Simulation summary

N4NiTh5 in Cmcm, #63 | r2SCAN | shear modulus 74 GPa | Young's modulus 192 GPa
half-Heusler MnPtSn in F-43m | r2SCAN | shear modulus 31 GPa | Young's modulus 84 GPa
ErCrCoSi2 in P4/nmm | r2SCAN | shear modulus 63 GPa | Young's modulus 162 GPa
KMoNaO6V in P4/nmm, #129 | r2SCAN | shear modulus 81 GPa | Young's modulus 198 GPa
IO4Te2 in P-1, #2 | r2SCAN+rVV10 | shear modulus 7 GPa | Young's modulus 18 GPa
BiInO2 in P63/mmc, #194 | r2SCAN+rVV10 | shear modulus 42 GPa | Young's modulus 113 GPa
Al8Cr2Mo in C2/m, #12 | r2SCAN | shear modulus 61.6 GPa | Young's modulus 156 GPa
Co3MnF12 in C2/c | r2SCAN+U | shear modulus 35 GPa | Young's modulus 79 GPa
CoFe7Hf4 in P-3m1, #164 | r2SCAN | shear modulus 87 GPa | Young's modulus 219 GPa
Co2CuInNiSnTi2 in Pmm2, #25 | PBEsol | shear modulus 58 GPa | Young's modulus 155 GPa
CoGa4Pd7 in Pm, #6 | r2SCAN | shear modulus 52 GPa | Young's modulus 140 GPa
FeO6Ti2 in P42/mnm, #136 | r2SCAN+U | shear modulus 89 GPa | Young's modulus 231 GPa
O6ScV3 in P1, #1 | r2SCAN+U | shear modulus 87 GPa | Young's modulus 230 GPa
iron(III) antimonate in Pnc2, #30 | r2SCAN+U | shear modulus 100 GPa | Young's modulus 258 GPa
O12V7Zn in P1, #1 | r2SCAN+U | shear modulus 87 GPa | Young's modulus 230 GPa
K2Mo3Na2O12V in Fmmm, #69 | r2SCAN | shear modulus 122 GPa | Young's modulus 305 GPa